First-principles data

Compound	Symmetry	Case	Functional	Result
Bi2TeSe	P3m1	-4.5% uniaxial strain along [1-100]	PBE+D3(BJ)	elastic strain energy 10.16 meV/atom; uniaxial stress (+ tensile, − compressive) -2.090 GPa
Ge2 N4 Si1	Cc	(001) biaxial strain, ε = -1.2%	PET-OMAD-S+D3(BJ) (machine-learned potential)	elastic strain energy 4.368 meV/atom; mean biaxial stress (tension positive) -5.606 GPa
cubic perovskite CsPbF3	-	+1% strain along the [001] axis, no transverse cell relaxation	CHGNet 0.3.0+D3(BJ) (machine-learned potential)	elastic strain energy 0.537 meV/atom; uniaxial stress (+ tensile, − compressive) 0.722 GPa
Al1 B1 Ti3	Pm-3m	uniaxial [110] strain of -2.4%	SevenNet-0 (machine-learned potential)	elastic strain energy 2.747 meV/atom; uniaxial stress (+ tensile, − compressive) -2.514 GPa
zinc-blende CuCl	-	+1.5% biaxial strain in (110), no Poisson relaxation	GFN1-xTB (tight binding)	elastic strain energy 3.734 meV/atom; mean biaxial stress (tension positive) 1.855 GPa
F6 Rb2 Si1	Fm-3m	uniaxial [111] strain of -1%	vdW-DF	elastic strain energy 0.179 meV/atom; uniaxial stress (+ tensile, − compressive) -0.288 GPa
Mo1 Te4 W1	-	free-standing 2D crystal, biaxial strain ε∥ = +1%	SevenNet-l3i5 (machine-learned potential)	elastic strain energy 2.235 meV/atom; mean in-plane stress (σxx + σyy)/2 (negative in compression) 0.956 N/m
Al1 Ga1 In5 N7	R3m	(0001) biaxial strain, ε = -2.4%	DFT-PBE	elastic strain energy 15.15 meV/atom; mean biaxial stress (tension positive) -7.076 GPa
Mn6SnBi	P-6m2	-2% biaxial strain in the (11-20) plane	PET-OMat-S (machine-learned potential)	elastic strain energy 12.83 meV/atom; mean biaxial stress (tension positive) -7.541 GPa
C5 Ta3 W2	I4/mmm	(001) biaxial strain, ε = +1.6%	PET-OMAD-S (machine-learned potential)	elastic strain energy 11.55 meV/atom; mean biaxial stress (tension positive) 10.48 GPa
Ti2TaCo6Al3	Pmm2	+1.5% biaxial strain in the (001) plane, other dimensions held	EAM (force field)	elastic strain energy 5.853 meV/atom; mean biaxial stress (tension positive) 4.359 GPa
Sb2 Te3	R-3m	+1% biaxial strain in (0001), no Poisson relaxation	PBE+D3(BJ)	elastic strain energy 1.901 meV/atom; mean biaxial stress (tension positive) 0.975 GPa